Computed values

band alignment (HSE06, as a correction to r2SCAN+rVV10) gives the tetragonal CuAlSiTe₄ (110) surface in I4̄, #82 a HSE06 barrier height min(Φe, Φh) from TiO₂ (rutile) of -2.51 eV, a ΔEc vs rutile TiO₂ (HSE06, most stable face) of 0.72 eV and a hole barrier height from rutile TiO₂ (HSE06) of -2.51 eV.